DFT results

| compound | symmetry | functional | density of states within about 0.2 eV of the Fermi level [states/eV per atom] |
|---|---|---|---|
| orthorhombic ordered LaMg3Si0.5Ge0.5 | Amm2, no. 38 | HISS | 0.360 |